First-principles data

When H2 adsorbed on methyl-modified amorphous SiO$_{2}$ (SiOCH surrogate, 2.8 Si-CH$_{3}$ and 1.4 OH groups/nm²) with O-H* converted to O-MoO$_{2}$Br* by MoO$_{2}$Br$_{2}$ through HBr elimination (1.45 nm² cell, gas at 10 Pa) is calculated with transition-state theory on r2SCAN+rVV10 (remark: not checked against measurements; one patch of a glass that a learned potential made; the slab may have a lower form), the log10 of the equilibrium fractional coverage by the intact molecule, ignoring reactions (250 °C) is -7.5.